Computed values

crystal  symmetry  theory  ρ_calc [g/cc]  E_hull (compound itself excluded from the hull) [meV per atom]  cohesive energy of the solid [eV atom⁻¹]
MgB2N2  R-3m  r2SCAN meta-GGA  3.40  409  5.43